- film of crystalline Ni on a-HfSiO4: r2SCAN with HSE06 band edges (remark: a learned potential made the glass; doubtful) hole injection barrier 4.053 eV
- a-Al0.6Sr0.4O1.3 on GaN: r2SCAN with hybrid band edges (remark: a learned potential made the glass) ΔEv (hole barrier) 0.998 eV
- crystalline PtTa on amorphous HfO2: r2SCAN with HSE06 band edges (remark: a learned potential made the glass; doubtful) hole injection barrier 3.704 eV
- film of crystalline VAlN2 on a-ZrO2, with 7 interfacial O atoms per nm²: r2SCAN with HSE06 band edges (remark: a learned potential made the glass; doubtful) hole injection barrier 2.942 eV
- film of Zn3Pt on a-SiO2: r2SCAN with HSE06 band edges (remark: a learned potential made the glass; doubtful) hole injection barrier 5.309 eV
- film of Al3Ru on a-SiO2: r2SCAN with HSE06 band edges (remark: a learned potential made the glass; doubtful) hole injection barrier 5.352 eV
- a-Ge0.8Hf0.2O2 on GaN: r2SCAN with hybrid band edges (remark: a learned potential made the glass) ΔEv (hole barrier) 1.772 eV
- film of Lu3Hf on a-ZrO2: r2SCAN with HSE06 band edges (remark: a learned potential made the glass; doubtful) hole injection barrier 4.327 eV
- 1L-PbI2 supported on TiS2: r2SCAN+rVV10 with HSE06 band edges (remark: this method failed a lab check: a barrier's change between two contacts, against spectra) hole injection barrier 0.926 eV
- film of crystalline NbZr on a-ZrO2, with 4.5 interfacial O atoms per nm²: r2SCAN with HSE06 band edges (remark: a learned potential made the glass; doubtful) hole injection barrier 4.314 eV
- largely disordered NiTi on amorphous Al2O3 with 4.5 O/nm² between them: r2SCAN with HSE06 band edges (remark: a learned potential made the glass; doubtful) hole injection barrier 4.53 eV
- film of largely disordered Ti3Ni on a-Al2O3: r2SCAN with HSE06 band edges (remark: a learned potential made the glass; doubtful) hole injection barrier 4.641 eV
- a-Si0.7Y0.3O1.35N0.34 on GaN: r2SCAN with hybrid band edges (remark: a learned potential made the glass) ΔEv (hole barrier) 0.472 eV
- a-Al0.7Si0.3O1.2N0.3 on GaN: r2SCAN with hybrid band edges (remark: a learned potential made the glass) ΔEv (hole barrier) 0.599 eV
- film of AgW on a-HfO2: r2SCAN with HSE06 band edges (remark: a learned potential made the glass; doubtful) hole injection barrier 3.925 eV
- a-Al0.9Si0.1O1.55 on GaN: r2SCAN with hybrid band edges (remark: a learned potential made the glass) ΔEv (hole barrier) 1.674 eV
- film of crystalline NbTaC2 on a-HfO2, with 4.5 interfacial O atoms per nm²: r2SCAN with HSE06 band edges (remark: a learned potential made the glass; doubtful) hole injection barrier 3.934 eV
- a-Sc0.7B0.3O1.5 on 4H-SiC: r2SCAN with hybrid band edges (remark: a learned potential made the glass) ΔEv (hole barrier) 2.459 eV
- a-Ga0.6Nb0.4O1.9 on 4H-SiC: r2SCAN with hybrid band edges (remark: a learned potential made the glass) ΔEv (hole barrier) 2.543 eV
- a-Ba0.6In0.4O1.2 on 4H-SiC: r2SCAN with hybrid band edges (remark: a learned potential made the glass) ΔEv (hole barrier) 1.826 eV
- crystalline AlMg on amorphous Al2O3: r2SCAN with HSE06 band edges (remark: a learned potential made the glass; doubtful) hole injection barrier 5.11 eV
- a-Zr0.6Nb0.4O2.2 on 4H-SiC: r2SCAN with hybrid band edges (remark: a learned potential made the glass) ΔEv (hole barrier) 2.18 eV
- film of crystalline Zr3NbN4 on a-ZrO2: r2SCAN with HSE06 band edges (remark: a learned potential made the glass; doubtful) hole injection barrier 4.265 eV
- a-Si0.9Sr0.1O1.9 on GaN: r2SCAN with hybrid band edges (remark: a learned potential made the glass) ΔEv (hole barrier) 1.366 eV